First-principles data

In5As3S3 (Pmm2) | strained cells' levels (r2SCAN, without spin-orbit coupling) | holes' deformation potential: 2.8 eV
monoclinic RuSb₂As₂ (P2₁/c, #14) | r2SCAN+rVV10 | density: 7.47 g/cm³ | energy above competing phases: 222 meV/atom | cohesive energy: 3.73 eV/atom | states at Fermi level: 0.47 per eV per atom
orthorhombic ZnAs, temperature: 900, bands: hse06, carriers: holes, doping: 19 | phonons at Γ and the response to a field (r2SCAN+rVV10) | static permittivity, as AMSET was given it: 22.6 | polar phonon's effective energy: 20 meV
Sr4HgMn2O9 (P321), (11-21) surface | r2SCAN+U | surface energy: 1.03 J/m²
monoclinic Gd₂CuTiO₆ (P2₁/m, #11) | r2SCAN | density: 7.44 g/cm³ | energy above competing phases: 33 meV/atom | cohesive energy: 6.42 eV/atom
rock-salt SrO | r2SCAN | lattice thermal conductivity in its best direction at 600 K by the Boltzmann equation in r2SCAN: 5.91 W/(m K)
tetragonal CuCdBeGaTe₄ (I-4, #82), temperature: 300 | Boltzmann equation in PET-MAD, on a structure that the potential relaxed and DFT didn't | share of the lattice thermal conductivity that is tunnelling between modes at 300 K by the Boltzmann equation in a learned potential: 0.62 % | share of the heat-carrying phonons' scattering that is by four-phonon collisions at 300 K by the Boltzmann equation in a learned potential: 13.2 % | free path beyond which half of the heat is carried at 300 K by the Boltzmann equation in a learned potential: 192.3 nm | lattice thermal conductivity along a at 300 K by the Boltzmann equation in a learned potential: 7.62 W/(m K) | lattice thermal conductivity along b at 300 K by the Boltzmann equation in a learned potential: 7.62 W/(m K) | lattice thermal conductivity along c at 300 K by the Boltzmann equation in a learned potential: 6.76 W/(m K)
monoclinic In₂Al₃As₅ (C2, #5) | r2SCANh (remark: without LO-TO splitting) | highest zone-center phonon: 356 cm⁻¹